Computed values

At the r²SCAN+rVV10 with HSE06 band edges level, Os(0001) on Si3N4(0001) (β-silicon nitride structure) shows an electron Schottky barrier of 3.79 eV.
At the r²SCAN level, Ge substituting for Si at the TiN(111)/Si(111) interface (1.95×10¹⁴ cm⁻²) (remark: an idealized interface; this method failed its lab check) shows an electron Schottky barrier height of 0.12 eV and a hole Schottky barrier height of 0.66 eV.
At the r²SCAN with HSE06 band edges level, the PtCoO2/ZnO (0001) metal-semiconductor junction (remark: this method failed its lab check) shows an electron Schottky barrier of 1.31 eV and a hole Schottky barrier of 1.19 eV.
At the r²SCAN with HSE06 band edges level, the FeB4/Ge (110) metal-semiconductor junction (remark: this method failed its lab check) shows an electron Schottky barrier of 0.51 eV and a hole Schottky barrier of 0.14 eV.